Simulation summary

tetragonal YPd2Sn2 (I4/mmm, #139)
functional: HSE06
calculated Eg: 0.00 eV

rhombohedral VSi4C5 (R3m, #160)
functional: MACE-MPA-0 (machine-learned potential)
isotropic shear modulus μ (Hill approximation): 107.5 GPa
VRH-averaged elastic modulus E: 272.1 GPa
elastic stiffness constant C11: 369.1 GPa
elastic stiffness constant C12: 122.1 GPa
elastic stiffness constant C13: 99.14 GPa
elastic stiffness constant C33: 360.9 GPa

monoclinic Bi2Si2O7 (C2/m, #12)
functional: G0W0+BSE
real part of the complex refractive index at 589 nm with excitonic effects: 2.066

Sr3V2Se7 (I4/mmm), at 3 GPa
functional: PET-OMat-S (machine-learned potential)
V/N: 24.5 Å^3/atom

Al6Si5 (R-3c), at 15 GPa
functional: r2SCAN
hole effective mass mh* harmonically averaged over directions: 0.351 m₀

Tl2CaPbBr6 (Fm-3m)
functional: PET-OMAD-S (machine-learned potential)
V/N: 37.0 Å^3/atom

orthorhombic Hf4ZrSnN8 (Amm2, #38), uniaxially strained by +1.2% along [010]
functional: r2SCAN
ΔE vs. the undeformed cell: 2.829 meV atom⁻¹
uniaxial stress σ (positive in tension): 6.447 GPa

monoclinic K2S5 (C2/m, #12)
functional: PBEsol
calculated minimum direct energy gap: 1.711 eV

trigonal Ta3Si5C8 (P3m1, #156)
functional: PET-OMat-S (machine-learned potential)
remark: without LO-TO splitting
highest optical phonon frequency at Γ: 808 cm⁻¹

monoclinic K2Cd2STeSe (Cm, #8), (001) biaxial strain, ε∥ = +1.5%, ε⊥ = 0
functional: r2SCAN
ΔE vs. the undeformed cell: 1.577 meV atom⁻¹
mean in-plane stress (negative in compression): 0.664 GPa

Hf2SnGeO8 (Cmmm)
functional: HSE06
calculated minimum direct energy gap: 3.740 eV
hole effective mass mh* harmonically averaged over directions: 1.686 m₀

tetragonal KAu2P (I-42d, #122), (001) plane strained biaxially by -0.75%
functional: vdW-DF-C09
remark: doubtful
me*: 0.15 m₀